α-cristobalite SiO2(101) surface with 4.9 single silanol groups per nm², C atom (in C6H20InN3; bonded to 3 H and N; 1.2 Å above the adsorbate-free surface's top heavy atom) of reacted In(NMe2)3 (turned into C6H20InN3 (with H2 from the slab, on O)), coverage 0.61 per nm²; PBEsol ΔSCF on r2SCAN+rVV10 geometries (remark: its lab check passed, but had no case like this; other products may be lower); C 1s core-level binding energy (CLBE, from the surface's pre-adsorption vacuum level, aligned to one measured peak): 291.00 eV